According to r2SCAN meta-GGA, a substitutional phosphorus impurity at the tellurium site in tetragonal Cu2NiZnTe4 [I-42m, no. 121] (1 of 16 replaced) has an electronic DOS in a window of about ±0.4 eV centered on the Fermi energy of 0.677 states/eV per atom.
According to BLYP, the (10-10) surface of hexagonal Ca2MgRh3 [P6_3/mmc, no. 194] (14.2 Å thick film) has a theoretical energy band gap of 0.00 eV.
According to SCAN+rVV10, the (100) surface of tetragonal SrPtAl2Si [I4mm, no. 107] (6.3 Å thick film) (remark: doubtful: it includes the strain energy of another functional's geometry) has a γ_surf of 1.39 J/m^2.
According to DFT-LDA, a neutral In vacancy (next to 9 Ag and 3 In) in Ag5In4 [P-1] (36-atom cell, In-rich) (remark: doubtful: it includes the strain energy of another functional's geometry) has a formation enthalpy of 0.89 eV.
According to PET-OMAD-S (machine-learned potential), the (101) surface of tetragonal MgHf2Ir3 [P4/mmm, no. 123] (12.0 Å thick film) has a γ_surf of 2.42 J/m^2.
According to DFT (PBEsol), triclinic CsLiCdO2 [P-1, no. 2] (remark: doubtful: it relaxed to a cell whose proportions differ from the given one's by over 8%) has a mean atomic volume of 17.0 A^3/atom.
According to HSE06 hybrid DFT, the (11-20) surface of PdAuSnBi [P3m1] (6.4 Å film) (remark: doubtful: it includes the strain energy of another functional's geometry) has a γ_surf of 0.73 J/m^2.
According to r2SCAN meta-GGA, a substitutional cadmium impurity at the indium site in orthorhombic Ba5InSi2 [Fmmm, no. 69] (1 of 4 replaced) has an electronic DOS in a window of about ±0.4 eV centered on the Fermi energy of 0.806 states/eV per atom.
According to GAM, the (001) surface of perovskite ScVO3 (10.0 Å thick film) has a work function Φ of 3.67 eV.
At the HSE06 hybrid DFT level, a substitutional copper impurity at the nickel site in tetragonal MgTiNi2Sb2 [I-42d, no. 122] (1 of 8 replaced) (remark: doubtful: it includes the strain energy of another functional's geometry) shows a substitution energy E_sub of 1.64 eV.
According to r2SCAN meta-GGA, a neutral vacancy on the zirconium sublattice in rhombohedral Sc2PbZrO6 [R3, no. 146] (70-atom supercell, elemental reference states) has a formation enthalpy of 12.47 eV.
According to r2SCAN+D3(BJ), TiS2I2 [C2/m] has an a-axis lattice constant of 7.105 angstrom, a cell length b of 11.81 angstrom and a cell length c of 7.344 angstrom.
According to DFT (PBEsol), a neutral vacancy on the antimony sublattice (site 2 of 6) in orthorhombic InGaAl2Sb4 [Amm2, no. 38] (supercell size: 32 atoms) has a theoretical gap between the highest occupied and lowest unoccupied levels of 0.000 eV.
According to r2SCAN meta-GGA, the (11-20) surface of CoPdNi2 [P-6m2] (5.1 Å film) (remark: doubtful: it includes the strain energy of another functional's geometry) has a γ_surf of 2.01 J/m^2.
According to HSE06 hybrid DFT, the (010) surface of monoclinic MgCdZn3Te5 [Cm, no. 8] (8.8 Å thick film) has a theoretical smallest valence-to-conduction band gap at the same k-point of 2.675 eV.
According to DFT (PBEsol), the (100) surface of tetragonal NdRh2B2C [I4/mmm, no. 139] (3.8 Å thick film) has a γ_surf of 2.03 J/m^2.
According to rVV10, a sheet of PVS4 [C2/m] (1 layer) has a heat of formation of -0.52 eV per atom.
According to HSE06 hybrid DFT, the (0001) surface of rhombohedral Fe3Pt [R-3m, no. 166] (3.4 Å thick film) (remark: doubtful: it includes the strain energy of another functional's geometry) has a γ_surf of 1.86 J/m^2.
According to OFR2, neutral boron in an interstitial position in orthorhombic Au5Ag [Amm2, no. 38] (supercell size: 36 atoms) has an electronic DOS in a window of about ±0.4 eV centered on the Fermi energy of 0.285 states/eV per atom.
According to HSE06 hybrid DFT, tetragonal La4CoTe2 [I4/mmm, no. 139] (remark: doubtful: it includes the strain energy of another functional's geometry) has a heat of formation of -0.92 eV per atom.
At the vdW-DF3-opt1 level, a substitutional palladium impurity at the gold site (next to 8 Au and 4 Cu) in tetragonal Au4Cu [I4/mmm, no. 139] (1 of 20 replaced) (remark: doubtful: it includes the strain energy of another functional's geometry) shows a substitution energy E_sub of -0.36 eV.
At the r2SCAN meta-GGA level, a neutral Se interstitial in Zn6SSe2Te3 [Pm] (24-atom cell, from the pure elements) (remark: doubtful: it includes the strain energy of another functional's geometry) shows a formation enthalpy of 2.04 eV.
According to HSE06 hybrid DFT, the (100) surface of tetragonal Sr2Cu [I4/mcm, no. 140] (11.4 Å thick film) has a theoretical energy band gap of 0.00 eV.
At the DFT (PBEsol) level, V3Mo2Pd [P4/mmm] shows an electronic DOS in a window of about ±0.2 eV centered on the Fermi energy of 1.037 states/eV per atom, a G_Hill of 68.26 GPa, a polycrystalline Young's modulus (Hill) of 186.0 GPa, a C11 of 370.8 GPa, a C12 of 175.3 GPa and a C13 of 143.1 GPa.
According to DFT (PBEsol), the (11-20) surface of hexagonal Pt2Zn4AlSi [P-6m2, no. 187] (4.2 Å thick film) has an electronic DOS in a window of about ±0.2 eV centered on the Fermi energy of 0.455 states/eV per atom.
At the DFT-LDA level, the (001) surface of monoclinic La2Pd2Au3 [C2/m, no. 12] (20.1 Å thick film) shows a work function Φ of 4.72 eV.
At the r2SCAN meta-GGA level, the (110) surface of tetragonal In2GeSTe2 [I4mm, no. 107] (11.8 Å thick film) shows a γ_surf of 0.11 J/m^2.
According to BEEF-vdW, a substitutional cobalt impurity at the iron site (site 4 of 4) in tetragonal Fe4PtPd2Ni3 [P4mm, no. 99] (12.5% Co-doped) has an electronic DOS in a window of about ±0.4 eV centered on the Fermi energy of 0.911 states/eV per atom, a degree of spin polarisation around EF of -51.80 %, a total magnetic moment per cell of 26.51 Bohr magnetons and a maximum site-projected spin moment of 2.810 Bohr magnetons.
At the MACE-MPA-0 (machine-learned potential) level, neutral interstitial calcium in trigonal CaLaAl2Si2 [P-3m1, no. 164] (24-atom supercell, elemental reference states) shows a formation enthalpy of 2.41 eV.
According to r2SCAN+rVV10, a substitutional selenium impurity at the tellurium site in a sheet of ZrTeHI (1 of 9 replaced) (remark: doubtful) has an E_vac − E_VBM of 4.59 eV.
At the r2SCAN+D3(BJ) level, orthorhombic Au4FBr3 [Cmm2, no. 35] shows an a-axis lattice constant of 5.839 angstrom, a cell length b of 6.021 angstrom and a cell length c of 11.15 angstrom.
According to HSE06 hybrid DFT, wurtzite MgTe [P63mc] has a theoretical largest eigenvalue gap in the neighborhood of the Fermi level of 3.318 eV and a theoretical gap between the highest occupied and lowest unoccupied levels of 3.318 eV. Experimentally, it has a band gap of 3.49 eV (β, wurtzite, direct).